{"compound": "α-cristobalite SiO2(101) surface with 4.9 single silanol groups per nm²", "system": "band of the S-H stretch of SH bonded to Hf (one mode per cell) at the reacting site after the step O-HfBr3* + H2S → O-HfBr2(SH)* + HBr (earlier: HfBr4 binds at O-H and loses Br as HBr), lateral cell size 1.6 nm²", "method": "rev-vdW-DF2", "remark": "such values missed their lab check in r2SCAN+rVV10; the product may have lower forms", "wave number (harmonic) [cm⁻¹]": 2561}